| Crystal | Symmetry | Case | Theory | Remark | Result |
|---|---|---|---|---|---|
| CuGeAsSe | R3m | (11-20) surface, 3.9 Å film | r²SCAN+SOC | - | ionization energy 5.32 eV |
| monoclinic Nb₂MoSe₆ | C2/m, #12 | - | r²SCAN+D3(BJ) | - | formation energy per atom -0.84 eV per atom |
| orthorhombic Ti₃W₄ | Fmm2, #42 | (100) slab, 7.9 Å thick layer | HSE06 hybrid DFT | - | calculated VBM–CBM gap 0.00 eV |
| tetragonal Ru₄CuAl₅ | P4/m, #83 | (110) slab, 9.3 Å thick layer | r²SCAN+SOC | doubtful: it includes the strain energy of another functional's geometry | specific surface energy 3.15 J/m^2 |
| orthorhombic LaCu₂SnSb | Cmme, #67 | - | DFT-LDA | - | N(E) within ~0.4 eV of EF 0.231 states/eV per atom |
| monoclinic Au₆Ag₂Zn₃ | C2/m, #12 | (001) slab, 10.3 Å thick layer | HSE06 hybrid DFT | - | calculated VBM–CBM gap 0.00 eV |
| tetragonal ordered Hf₀.₂₅Zr₀.₇₅O₂ | P4̄m2, #115 | Y_Zr (site 1 of 2), Y doping level: 16.7% | HSE06 hybrid DFT | - | calculated widest DOS gap near the Fermi level EF 5.458 eV; calculated HOMO-LUMO energy gap ΔEHL 0.000 eV; total spin magnetic moment of the cell 1 Bohr magnetons; largest local spin magnetic moment μ_spin 0.130 Bohr magnetons |
| rhombohedral VMo₂C₂ | R3̄m, #166 | (112̄0) slab, 5.9 Å thick layer | DFT (PBEsol) | - | specific surface energy 3.32 J/m^2 |